Simulation summary

PBE gives orthorhombic PtRhO$_{4}$ (Cmmm) an a-axis length of 6.422 angstrom, a b of 6.472 angstrom, a c-axis lattice parameter of 3.160 angstrom, a ρ of 9.154 g/cm³, an average distance from each atom to its closest neighbor of 1.987 angstrom and a shortest interatomic contact of 1.986 angstrom. LDA predicts that monoclinic MoTaS$_{2}$Te$_{2}$ (Cm) (remark: doubtful) has a density of electronic states g(E) within roughly 0.4 eV on either side of the Fermi level of 0.537 states/eV per atom. PBEsol predicts that HfGe5N4O6 (Cm) (remark: doubtful) has a directionally averaged hole effective mass (harmonic mean) of 1.684 m_0. LDA predicts that rhombohedral NbAlN$_{2}$ (R$\bar{3}$m) has a density of electronic states g(E) within roughly 0.2 eV on either side of the Fermi level of 0.224 states/eV per atom. MACE-MPA-0 (machine-learned potential) predicts that a neutral Hf vacancy (V$_{\mathrm{Hf}}$) in rhombohedral Hf$_{2}$CN (R$\bar{3}$m) (52 atoms per supercell, pure elements as reference) has a ΔE$_{f}$ of 4.84 eV. PBE predicts that Al3PN2 (Cmc21) (remark: doubtful) has a directionally averaged hole effective mass (harmonic mean) of 1.676 m_0. PBE predicts that hexagonal molybdenum phosphide (P6$_{3}$/mmc) (remark: doubtful: it includes the strain energy of another functional's geometry) has a formation energy per atom of -0.61 eV per atom. PET-MAD-S 1.6+D3(BJ) (machine-learned potential) gives monoclinic ordered Al$_{0.125}$In$_{0.875}$P$_{0.75}$As$_{0.25}$ (C2) an atomic volume of 25.3 Å³/atom.